DFT results

- (Mg, Zr)-codoped w-GaN with Mg on 12.5% and Zr on 12.5% of cation sites, zero stress, one Ga36Mg6Zr6N48 special quasirandom structure (SQS), single-domain: DFT (PBEsol) (remark: the same calculation in r2SCAN+rVV10 missed its lab check) piezoelectric modulus d33 10.1 pm/V, piezoelectric modulus d31 -4.0 pm/V, piezoelectric modulus d15 -3.6 pm/V, clamped-film piezoelectric coefficient d33,f along c 6.74 pm/V